Calculated properties

[r²SCAN] RbCr2H6F (Cmc2_1, orthorhombic): formation energy = -0.49 eV/atom
[PBE] K4As2O7 (C2/m, monoclinic): volume = 19.1 Å³/atom
[r²SCAN] HfIrGe (Pnma, orthorhombic): formation energy = -0.90 eV/atom
[r²SCAN] La6Mn4P4O7 (P-4m2, tetragonal): density = 5.57 g/cm³, energy above competing phases = 30 meV/atom, cohesive energy = 5.88 eV/atom
[r²SCAN] BaZnGa (Pmma, orthorhombic): density = 5.25 g/cm³, cohesive energy = 2.49 eV/atom, states at Fermi level = 0.71 per eV per atom
[r²SCAN+rVV10] PdBrF (Pmmn, orthorhombic): volume = 20.4 Å³/atom
[vdW-DF3-opt2] Sr3CdBr8 (R-3m, rhombohedral): net magnetic moment = 0.00 μB/atom
[r²SCAN] WNi2B2 (Cmmm, orthorhombic): density = 11.35 g/cm³, energy above competing phases = 278 meV/atom, cohesive energy = 6.02 eV/atom, states at Fermi level = 0.31 per eV per atom
[HSE06] Cs2CdICl3 (P21/m): calculated band gap = 4.72 eV
[r²SCAN] Co3Pd (P63/mmc): density = 9.89 g/cm³, cohesive energy = 4.56 eV/atom, states at Fermi level = 0.444 per eV per atom
[r²SCAN] SrNi(CN)4 (C2/m, monoclinic): volume = 17.7 Å³/atom
[r²SCAN+U] LiCrSiO4 (Imma, orthorhombic): volume = 8.9 Å³/atom
[PBE] Rb2NaMoF6 (Fm-3m): formation energy = -2.64 eV/atom
[r²SCAN] ZrRhZn2 (Fm-3m, cubic): centre of the filled Rh d states = -2.20 eV
[r²SCAN+rVV10] GaSeBr (Pnnm): net magnetic moment = 0.00 μB/atom
[r²SCAN+U] LiAlV4O6 (P-31m, trigonal): density = 4.98 g/cm³